Task: estimate the r2SCAN result for YHgO6I in P312 (on the lattice of AcHgO6I).
Answer: static dielectric constant ε0 62.7

Task: estimate the r2SCAN result for germanium(IV) sulfide in Fdd2.
Answer: static dielectric constant ε0 6.2

Q: What does PBEsol give for RbNaO (rubidium sodium oxide) in F4̄3m?
A: The static dielectric constant ε0 is 10.7.

Q: What does PBEsol give for aluminium arsenate in Cmmm?
A: The static dielectric constant ε0 is 12.4.

Q: What does PBEsol give for BeZn₃SeTe₃ in Amm2 (remark: doubtful)?
A: The static dielectric constant ε0 is 10.6.

Q: What does PBEsol give for CsRbK₂Au₂Sb₂ in Pm ((001)-plane biaxial strain: -1.5%, cell clamped out of plane) (remark: doubtful)?
A: The static dielectric constant ε0 is 13.1.

Task: estimate the SOGGA result for intermetallic LiZrPdGa in F4̄3m (remark: doubtful).
Answer: static dielectric constant ε0 26.6

Q: What does r2SCAN give for CsRb₃N₆I₂ in P4?
A: The static dielectric constant ε0 is 6.1.